With DFT-PBEsol, we obtain for orthorhombic GeS (Pnma) (+3% biaxial strain in the (100) plane, other dimensions held) an electron effective mass of 0.30 electron masses.
Calculations on InGa2AlO6 (R3) with SCAN yield an electron effective mass of 0.26 electron masses.
Calculations on hexagonal MoSSe (P6̄m2, No. 187) (under uniaxial strain of -1.5% in the [112̄0] direction) with PBE+D3(BJ) (remark: doubtful) yield an electron effective mass of 0.54 electron masses.
With revPBE, we obtain for tetragonal LiO₄I (I4₁/a, No. 88) an electron effective mass of 0.72 electron masses.
Calculations on tetragonal Pb₃ZrSn₂O₉ (P4mm, No. 99) with rev-vdW-DF2 yield an electron effective mass of 0.36 electron masses.
With mBJ, we obtain for tetragonal BaPbSn₂O₆ (P4/mmm, No. 123) an electron effective mass of 0.30 electron masses.
Calculations on an atomically thin sheet of SnBiSbTe₄ (+1.5% equibiaxial in-plane strain) with DFT-PBE yield an electron effective mass of 0.10 electron masses.
With DFT-PBEsol, we obtain for Pb2CuTeO6 (I4/m) (remark: doubtful: the gap is so narrow that the bands may be inverted) an electron effective mass of 2.27 electron masses.
Calculations on trigonal MgCd₅S₆ (P31m, No. 157) (+3% strain along [0001], no Poisson relaxation) with DFT-PBEsol yield an electron effective mass of 0.15 electron masses.
Calculations on c-BAs with PW91 yield an electron effective mass of 0.30 electron masses.
Calculations on trigonal Cd₂ZnCl₆ (P3̄m1, No. 164) (under uniaxial strain of +1.5% in the [112̄0] direction) with PBE+D3(BJ) yield an electron effective mass of 0.37 electron masses.
Calculations on orthorhombic Ba₂ScTaO₆ (Pmm2, No. 25) (-2% equibiaxial strain in (010)) with DFT-PBE yield an electron effective mass of 0.44 electron masses.